Calculated properties

AgGa3As2Se2 (P-4m2); DFT-LDA (remark: without LO-TO splitting); ω_max(Γ): 281 cm^-1